According to DFT (r2SCAN), tetragonal CaTiIr₂Ga [I4̄m2] has a mean Bader charge (Ca) of 1.42 e, a mean Bader charge (Ti) of 1.44 e, a mean Bader charge (Ir) of -1.61 e and a mean Bader charge (Ga) of 0.36 e. According to DFT (r2SCAN), tetragonal Zr₅BiP₂ [I4/mcm] has a mean Bader charge (Zr) of 1.09 e, a mean Bader charge (Bi) of -1.72 e and a mean Bader charge (P) of -1.87 e. According to DFT (r2SCAN), Ag2(NO3)Br [Pnma] has a mean Bader charge (Ag) of 0.66 e, a mean Bader charge (N) of 0.87 e, a mean Bader charge (Br) of -0.48 e and a mean Bader charge (O) of -0.57 e. At the DFT (r2SCAN) level, Ca(OH)2 [C2/c] shows a mean Bader charge (Ca) of 1.62 e, a mean Bader charge (O) of -1.36 e and a mean Bader charge (H) of 0.55 e.